Simulation summary

## Ga2Al4PAs5 (P3m1, #156), applied [0001]–[1-100] shear of +3.6%
GFN1-xTB (tight binding) results
strain energy: 2.171 meV atom⁻¹
shear stress σ_s: 0.861 GPa

## Hf2ZrTiO8 (Cmm2), -3% uniaxial strain along [100], other dimensions held
PBE results
remark: doubtful
strain energy: 15.99 meV atom⁻¹

## W2Mo2Se7Te (P3m1, #156), under biaxial strain of -4.5% in the (0001) plane
PET-MAD-S 1.6+D3(BJ) (machine-learned potential) results
strain energy: 58.16 meV atom⁻¹
average in-plane stress (σ_xx + σ_yy)/2 (tensile > 0): -10.45 GPa

## AlPO4 (I-4, #82), under biaxial strain of -0.75% in the (001) plane
LDA results
strain energy: 0.141 meV atom⁻¹
average in-plane stress (σ_xx + σ_yy)/2 (tensile > 0): -0.205 GPa

## ordered Ga0.2Al0.8As (R3m, #160), uniaxial strain ∥ [0001]: -1.2%
PBEsol results
strain energy: 1.329 meV atom⁻¹
tension-positive uniaxial stress: -1.516 GPa

## ordered AlP0.5As0.5 (R3m, #160), uniaxial strain ∥ [0001]: -3%
r²SCAN results
strain energy: 9.361 meV atom⁻¹
tension-positive uniaxial stress: -4.535 GPa

## ordered Sn0.125Si0.875C (P3m1, #156), uniaxial strain ∥ [11-20]: -3%
PBE results
strain energy: 13.65 meV atom⁻¹
tension-positive uniaxial stress: -13.23 GPa

## ordered Ge0.75Si0.25 (P63mc, #186), applied [0001]–[1-100] shear of +3%
PET-MAD-S 1.6 (machine-learned potential) results
strain energy: 2.114 meV atom⁻¹
shear stress σ_s: 1.067 GPa

## Mg3SeTe2 (Imm2, #44), uniaxial strain ∥ [100]: +1.5%
PBEsol results
strain energy: 0.746 meV atom⁻¹
tension-positive uniaxial stress: 0.522 GPa

## ordered MgS0.5Se0.5 (P-4m2, #115), under biaxial strain of -2% in the (001) plane
PBEsol results
strain energy: 2.833 meV atom⁻¹
average in-plane stress (σ_xx + σ_yy)/2 (tensile > 0): -0.962 GPa

## Mn3PtO (P-4m2, #115), uniaxial strain ∥ [110]: +1.6%
MACE-MPA-0 (machine-learned potential) results
remark: doubtful
strain energy: 0.679 meV atom⁻¹
tension-positive uniaxial stress: 0.857 GPa

## HfTeF2 (P4/mmm, #123), under biaxial strain of -1% in the (001) plane
TPSS results
strain energy: 4.415 meV atom⁻¹
average in-plane stress (σ_xx + σ_yy)/2 (tensile > 0): -2.417 GPa

## Ga4N2PAs (Pm, #6), under biaxial strain of +2.4% in the (010) plane
PET-OMat-S (machine-learned potential) results
strain energy: 10.12 meV atom⁻¹
average in-plane stress (σ_xx + σ_yy)/2 (tensile > 0): 3.845 GPa

## TiGeO4 (Cmmm, #65), under biaxial strain of -1.6% in the (001) plane
optB88-vdW results
strain energy: 6.289 meV atom⁻¹
average in-plane stress (σ_xx + σ_yy)/2 (tensile > 0): -6.033 GPa

## KBiHf2O6 (Amm2), +4.5% biaxial strain in the (001) plane
PBE results
remark: doubtful
strain energy: 47.69 meV atom⁻¹

## GaAl2PAs2 (P3m1, #156), uniaxial strain ∥ [0001]: -1.5%
GFN1-xTB (tight binding) results
strain energy: 1.678 meV atom⁻¹
tension-positive uniaxial stress: -1.604 GPa

## ordered Si0.5Sn0.5 (P3m1, #156), under biaxial strain of -2% in the (11-20) plane
GFN1-xTB (tight binding) results
strain energy: 5.824 meV atom⁻¹
average in-plane stress (σ_xx + σ_yy)/2 (tensile > 0): -1.677 GPa

## theta-Al2O3, under biaxial strain of +1% in the (001) plane
rigid-ion Morse (force field) results
strain energy: 1.965 meV atom⁻¹
average in-plane stress (σ_xx + σ_yy)/2 (tensile > 0): 3.528 GPa

## LiPrTl2 (R-3m), -3.6% biaxial strain in the (10-10) plane
MACE-MPA-0 (machine-learned potential) results
strain energy: 9.008 meV atom⁻¹
average in-plane stress (σ_xx + σ_yy)/2 (tensile > 0): -0.939 GPa

## VFe2Al (Fm-3m), +2% biaxial strain in the (110) plane
WC results
strain energy: 12.34 meV atom⁻¹
average in-plane stress (σ_xx + σ_yy)/2 (tensile > 0): 8.564 GPa

## monoclinic NaOH, under biaxial strain of +1.5% in the (010) plane
PBEsol results
strain energy: 0.644 meV atom⁻¹
average in-plane stress (σ_xx + σ_yy)/2 (tensile > 0): 0.980 GPa

## Hf2NbN3 (I4/mmm, #139), uniaxial strain ∥ [001]: +1.2%
MACE-MPA-0 (machine-learned potential) results
strain energy: 2.126 meV atom⁻¹
tension-positive uniaxial stress: 4.832 GPa

## Mg4ZrSnO8 (P2/m, #10), under biaxial strain of +3% in the (001) plane
PBEsol results
strain energy: 15.70 meV atom⁻¹
average in-plane stress (σ_xx + σ_yy)/2 (tensile > 0): 7.324 GPa

## SiNb2N3 (P-3m1), -3.6% biaxial strain in the (0001) plane
SevenNet-l3i5 (machine-learned potential) results
strain energy: 47.08 meV atom⁻¹
average in-plane stress (σ_xx + σ_yy)/2 (tensile > 0): -21.38 GPa

## WMo2Si6 (C222, #21), uniaxial strain ∥ [100]: +2%
PBEsol results
strain energy: 6.144 meV atom⁻¹
tension-positive uniaxial stress: 7.275 GPa

## tetragonal WSi2 (I4/mmm, #139), -2.25% biaxial (100) strain at constant perpendicular cell length
PET-OMat-S (machine-learned potential) results
strain energy: 24.69 meV atom⁻¹
average in-plane stress (σ_xx + σ_yy)/2 (tensile > 0): -13.58 GPa

## NaLi2Bi3S6 (C2/m), +3% biaxial strain in the (010) plane, other dimensions held
MACE-MPA-0 (machine-learned potential) results
strain energy: 10.69 meV atom⁻¹
average in-plane stress (σ_xx + σ_yy)/2 (tensile > 0): 2.324 GPa

## zinc-blende InAs (F-43m, #216), uniaxial strain ∥ [111]: -1.5%
GFN1-xTB (tight binding) results
strain energy: 0.938 meV atom⁻¹
tension-positive uniaxial stress: -0.713 GPa

## HfZrN2 (P4/mmm), +3% biaxial strain in the (100) plane, other dimensions held
PET-OMAD-S (machine-learned potential) results
strain energy: 35.66 meV atom⁻¹
average in-plane stress (σ_xx + σ_yy)/2 (tensile > 0): 15.57 GPa

## CdMg4S4Te (R3m, #160), under biaxial strain of -2% in the (0001) plane
PBE results
strain energy: 6.075 meV atom⁻¹
average in-plane stress (σ_xx + σ_yy)/2 (tensile > 0): -1.887 GPa

## 1T-SnSSe, under biaxial strain of +2.4% in the (0001) plane
SevenNet-0+D3(BJ) (machine-learned potential) results
strain energy: 8.713 meV atom⁻¹
average in-plane stress (σ_xx + σ_yy)/2 (tensile > 0): 2.431 GPa

## HfNbN2 (Cm, #8), +2% biaxial (001) strain at constant perpendicular cell length
PET-MAD-S 1.6 (machine-learned potential) results
strain energy: 15.58 meV atom⁻¹
average in-plane stress (σ_xx + σ_yy)/2 (tensile > 0): 10.45 GPa